Simulation summary

DD-r2SCANH gives GeSi5N8 in F-43m (at 4 GPa) a computed minimum vertical band gap of 5.573 eV.
PBEsol+SOC gives Hf4InPtN2 in P-6m2, no. 187 an average DOS within approximately ±0.2 eV of the Fermi level of 0.493 states/eV per atom.
PBEsol gives Mo3Cu2Al in P4/mmm an average DOS within approximately ±0.2 eV of the Fermi level of 0.578 states/eV per atom, a Hill-averaged shear modulus GH of 58.42 GPa, a Young's modulus (Voigt–Reuss–Hill average) of 160.5 GPa, a c11 of 347.7 GPa, a c12 of 128.8 GPa and a c13 of 170.7 GPa.
WC predicts that AuIn in I41/amd, no. 141 has an average DOS within approximately ±0.2 eV of the Fermi level of 0.404 states/eV per atom.